PdAu (R-3m, no. 166) by revPBE (remark: doubtful: it includes the strain energy of another functional's geometry) -> energy of formation 0.00 eV per atom